First-principles data

When the recoil ejection of Si from the surface of amorphous SiO<sub>2</sub> covered with Si-CH<sub>3</sub> at 4.1 per 100 Å² (Si sitting 5.60 Å below the top atom, 4-fold coordinated to substrate O, one run after a 28.22 eV kick straight out along the normal, lateral cell area 1.45 nm², 0 K) is calculated with r2SCAN molecular dynamics (remark: a learned potential made the glass), the rise of the Si (at 117.99 fs) is 6.50 Å and the rise of the Si (at 135.99 fs) is 7.02 Å.
When a gold dopant on a silicon site in zincblende SiGe (an ordered alloy, charge -1, atom: Si with 4 Ge at 2.35 to 2.40 Å, 4.0 Å from the defect) is calculated with HSE06 ΔSCF on r2SCAN geometries (remark: such values missed their lab check; the ground state's spin is unsure; one k-point can split like atoms by about 0.3 eV; the frozen core may make Si's shifts 10 to 20% too large), the core-level Si 2p binding-energy shift (relative to the perfect crystal) is -0.43 eV.